According to OFR2, Ti3NbSi2 (Cmmm) (remark: doubtful: it includes the strain energy of another functional's geometry) has an E_form of -0.67 eV/atom.

At the DFT (r2SCAN) level, BaPbSeTe (R3m) shows an electron band mass of 0.24 m₀.

According to DFT-LDA, FeNb2S6 (Cm) (+1.6% uniaxial strain along [010]) (remark: doubtful) has a directional harmonic mean hole mass ⟨1/mh*⟩⁻¹ of 1.855 m₀.

At the GW (G0W0 from r²SCAN) level, Sr2LiO2I (R-3m) shows a theoretical lowest direct bandgap of 4.326 eV.

According to HSE12s, ZrNbSe3Te (Pm) has a theoretical band-gap energy of 0.00 eV.

At the rev-vdW-DF2 level, 2H-tungsten(IV) sulfide (P63/mmc) (+1.2% shear strain between [11-20] and [1-100]) (remark: doubtful) shows an electron band mass of 0.53 m₀.

At the CHGNet 0.3.0 (machine-learned potential) level, La2NiZrO6 (R-3) (remark: not the ground state; without LO-TO splitting) shows an ω_max(Γ) of 676 cm-1.

At the PET-OMAD-S (machine-learned potential) level, In2Ga5PSb6 (R3m) (at 1 GPa) shows an average volume per atom of 28.4 A^3/atom.

According to GFN1-xTB (tight binding), In4NP3 (P3m1) has an average volume per atom of 24.4 A^3/atom.

At the MS2 level, KHfS2 (R-3m) shows a density of states N(E) averaged over approximately EF ± 0.2 eV of 0.371 states/eV per atom and a ⟨vF⟩ of 5.638 10⁵ m/s.

At the MACE-MPA-0 (machine-learned potential) level, Au5Zn3 (P4/mmm) shows a lowest zone-center optical phonon frequency (negative if imaginary) of 37.50 cm-1.

At the DFT (r2SCAN) level, ScHgIn2 (P4/mmm) shows an average volume per atom of 22.1 A^3/atom.

At the rev-vdW-DF2 level, AlGeS3 (P-31m) shows a lowest zone-center optical phonon frequency (negative if imaginary) of 101.9 cm-1.

According to vdW-DF-C09, C8H18N2Se4 (C2/m) (remark: doubtful: it includes the strain energy of another functional's geometry) has an E_form of -0.07 eV/atom.

At the HSE12s level, Ta3Mo5 (P4/mmm) (remark: without LO-TO splitting) shows an ω_max(Γ) of 291 cm-1.

According to SCAN, PtP (R-3m) (-3% biaxial strain in the (0001) plane) has a density of states N(E) averaged over approximately EF ± 0.2 eV of 0.504 states/eV per atom and a ⟨vF⟩ of 6.028 10⁵ m/s.

At the DFT (r2SCAN) level, ZrPtGa (P-62m) shows a volumetric mass density of 11.19 g/cm3, an avg. NN distance rNN of 2.692 angstrom, a lattice parameter a of 7.126 angstrom, a unit-cell edge length c of 3.603 angstrom and a Pt-site bond distance averaged over the first neighbor shell of 2.731 angstrom.

At the SevenNet-0 (machine-learned potential) level, YGaH6 (Fm-3m) shows a lowest zone-center optical phonon frequency (negative if imaginary) of -257.2 cm-1.

According to DFT (PBEsol), ordered Sr0.5Ca0.5Te2 (P4/nbm) (+1.6% uniaxial strain along [110], other dimensions held) has a ΔE vs. the undeformed cell of 2.239 meV atom⁻¹ and a longitudinal stress in uniaxial tension (+) or compression (−) of 1.474 GPa.

At the MS1 level, Hf4MoIr3 (I4/mmm) shows a density of states N(E) averaged over approximately EF ± 0.2 eV of 0.359 states/eV per atom.

According to MACE-MPA-0 (machine-learned potential), La4Bi3Te (P2/c) (-0.5% biaxial strain in the (100) plane) has an average volume per atom of 36.3 A^3/atom.

At the DFT (r2SCAN) level, Re5Ga (Cmmm) shows an average volume per atom of 14.7 A^3/atom.

According to DFT-LDA, SrCd2N2 (P-3m1) (remark: doubtful: it includes the strain energy of another functional's geometry) has an E_form of -0.24 eV/atom.

At the DFT (PBEsol) level, Ti3PtAu2 (P4/mmm) shows a net spin moment of 0.13 Bohr magnetons per atom.

At the DFT-LDA level, A15 V3Ir (+3% shear strain between [110] and [001]) shows a theoretical band-gap energy of 0.00 eV. Experiment gives unstrained V3Ir (A15, Pm-3n) a band gap of 0 eV (a metal, no gap).

At the DFT (PBEsol) level, Fe2Pd6CuAg (Cm) shows an average volume per atom of 13.9 A^3/atom.

At the DFT (PBEsol) level, iron trigallide (P42/mnm) (+0.75% uniaxial strain along [100]) shows a directional harmonic mean hole mass ⟨1/mh*⟩⁻¹ of 1.187 m₀, a ΔE vs. the undeformed cell of 0.437 meV atom⁻¹ and a longitudinal stress in uniaxial tension (+) or compression (−) of 1.242 GPa.

According to OFR2, V2MoS8 (Cmm2) (at 1.5 GPa) has a density of states N(E) averaged over approximately EF ± 0.4 eV of 0.351 states/eV per atom.

At the MACE-MPA-0 (machine-learned potential) level, MnCoHfSi2 (I-4m2) (remark: doubtful: it relaxed to a cell whose proportions differ from the given one's by over 8%) shows a bulk modulus K of 164 GPa.

According to PET-MAD-S 1.6 (machine-learned potential), V5Si (Cmmm) has a bulk modulus K of 175 GPa.

At the DFT (PBEsol) level, Gd2NiAl4Si2 (I4/mmm) shows a density of states N(E) averaged over approximately EF ± 0.2 eV of 0.398 states/eV per atom, a spin polarization near EF of -20.71 % and a maximum atom-resolved spin moment of 6.801 Bohr magnetons.

According to DFT (r2SCAN), Ag2Te2Se (C2/m) (-3% biaxial strain in the (001) plane) has a density of states N(E) averaged over approximately EF ± 0.2 eV of 0.480 states/eV per atom and an average in-plane stress (tensile positive) of -1.603 GPa.